Computed values

complex formation step [VF5(H2O)]²⁻ + F⁻ ⇄ [VF6]³⁻ + H2O in aqueous medium by r2SCAN-D4/SMD//B3LYP-D4 with 12 explicit outer waters (remark: the same calculation in ωB97M-V/SMD missed its lab check; the method's mean absolute error on like measurements is 1.9 log units) => binding constant expressed as log10 K at 25 °C -4.9
elementary step CCCC_ad → 2 C2_ad on Si-terminated TaSi2(10-12) by optB88-vdW//rev-vdW-DF2 (remark: not checked against measurements) => ΔE_rxn (species adsorbed separately) 0.94 eV
a-InGaZnO (In:Ga:Zn = 1:2:1), O atom (neighbours Ga at 1.84 Å (which has 4 O), Ga at 1.92 Å (4 O), Zn at 2.03 Å (4 O); 2.14 Å from the defect) at an O vacancy (charge 0; the missing O was bonded to 1 In, 2 Ga and 1 Zn; nearest metals Ga at 1.6 Å, In at 1.7 Å, Ga at 2.1 Å, Zn at 2.5 Å and Zn at 3.6 Å), smeared by 1 eV, energy axis anchored to the peak position measured for ZnO by r2SCAN with half a core hole (remark: such values missed their lab check; a learned potential made the glass) => leading-edge position of the O K-edge XAS at σ_abs = 0.25 Mb 531.54 eV, absorption-weighted mean photon energy ⟨E⟩ at the O K edge from 528 to 548 eV 539.17 eV, 1st peak energy in O K-XANES (of 3 peaks) 533.0 eV, energy position of oxygen K-edge XANES peak 2 of 3 537.1 eV, O K-edge absorption peak energy (3rd of 3 peaks) 543.6 eV
neutral S atom interacting with a neutral Xe atom in vacuum, pair energy minus the sum of the isolated-atom energies, lowest state found by scalar-relativistic ωB97M-V (remark: not checked against measurements) => V(r = 0.25 Å) 9002.4 eV, V(r = 0.3 Å) 6003.0 eV, V(r = 0.35 Å) 4068.1 eV, V(r = 0.4 Å) 2855.1 eV, V(r = 0.45 Å) 2077.5 eV, V(r = 0.5 Å) 1561.5 eV